Simulation summary

Crystal	Space group	Functional	Shear modulus G [GPa]	E [GPa]
Cd₃Nb(H₂PO₃)₈·4H₂O	P1, No. 1	r²SCAN+rVV10	17	44